DFT results

- single Pt adatom on freestanding graphene with a divacancy passivated by 4 H atoms, one per edge atom: rev-vdW-DF2 on r2SCAN+rVV10 geometries (remark: not checked against measurements; the highest hop lies on one face, not in the crossing; a lower state that displaces an atom of the sheet isn't counted) barrier to pass through the sheet from its deepest site 1.24 eV
- isolated Ag atom on unsupported graphene with a carbon divacancy: rev-vdW-DF2 on r2SCAN+rVV10 geometries (remark: not checked against measurements; leaving the opening costs more) barrier to pass through the sheet from its deepest site 1.75 eV
- one Sr atom on substrate-free monolayer 1H-TaS2 with one vacant Ta site: r2SCAN+rVV10 on rev-vdW-DF2 geometries (remark: not checked against measurements; the highest hop lies on one face, not in the crossing; noisy, as this method makes the sheet falsely magnetic) barrier to pass through the sheet from its deepest site 1.31 eV
- one Y atom on a perfect GaS monolayer without a substrate: HSE06+rVV10 on r2SCAN+rVV10 geometries (remark: not checked against measurements; assumes that the spin changes freely; a lower state that displaces an atom of the sheet isn't counted) barrier to pass through the sheet from its deepest site 1.69 eV
- one Ru atom on free-standing monolayer 1H-WS2 with one W vacancy: r2SCAN+rVV10 (remark: not checked against measurements; leaving the opening costs more) barrier to pass through the sheet from its deepest site 5.13 eV
- one W atom on free-standing monolayer 1H-NbS2 with one S vacancy in the upper face: rev-vdW-DF2 (remark: not checked against measurements; a lower state that displaces an atom of the sheet isn't counted) barrier to pass through the sheet from its deepest site 1.44 eV
- single Ru adatom on freestanding graphene with a divacancy passivated by 4 H atoms, one per edge atom: RPBE on r2SCAN+rVV10 geometries (remark: not checked against measurements; leaving the opening costs more; a lower state that displaces an atom of the sheet isn't counted) barrier to pass through the sheet from its deepest site 1.16 eV
- one Mo atom on free-standing monolayer 1H-MoS2 with Re in place of one Mo: HSE06+rVV10 on r2SCAN+rVV10 geometries (remark: not checked against measurements; assumes that the spin changes freely; a lower state that displaces an atom of the sheet isn't counted) barrier to pass through the sheet from its deepest site 2.05 eV
- one Cr atom on free-standing monolayer 1H-MoTe2 with O in place of one Te of the upper face: rev-vdW-DF2 on r2SCAN+rVV10 geometries (remark: not checked against measurements; assumes that the spin changes freely) barrier to pass through the sheet from its deepest site 1.59 eV
- one Co atom on a perfect GaS monolayer without a substrate: HSE06+rVV10 on r2SCAN+rVV10 geometries (remark: not checked against measurements) barrier to pass through the sheet from its deepest site 1.93 eV
- one In atom on substrate-free monolayer 1H-WSe2 with one vacant W site: HSE06+rVV10 on r2SCAN+rVV10 geometries (remark: not checked against measurements; leaving the opening costs more) barrier to pass through the sheet from its deepest site 2.18 eV
- individual V atom on a free-standing 1H-WSe2 membrane with a single-atom W vacancy: HSE06+rVV10 on r2SCAN+rVV10 geometries (remark: not checked against measurements; leaving the opening costs more) barrier to pass through the sheet from its deepest site 5.68 eV
- one Sn atom on free-standing monolayer 1H-MoSe2 with one Mo vacancy: r2SCAN+rVV10 (remark: not checked against measurements; leaving the opening costs more) barrier to pass through the sheet from its deepest site 2.05 eV
- one Au atom on free-standing monolayer 1H-MoTe2 with one Mo vacancy: rev-vdW-DF2 on r2SCAN+rVV10 geometries (remark: not checked against measurements; leaving the opening costs more) barrier to pass through the sheet from its deepest site 2.04 eV
- free-standing monolayer 1H-MoS2 with a 21.8°, S-S-bonded 5-7 tilt boundary and one adsorbed Cr atom: rev-vdW-DF2 on r2SCAN+rVV10 geometries (remark: not checked against measurements; assumes that the spin changes freely; leaving the opening costs more) barrier to pass through the sheet from its deepest site 1.48 eV
- one Sb atom on substrate-free monolayer 1H-TaS2 with one vacant Ta site: rev-vdW-DF2 (remark: not checked against measurements; leaving the opening costs more) barrier to pass through the sheet from its deepest site 1.23 eV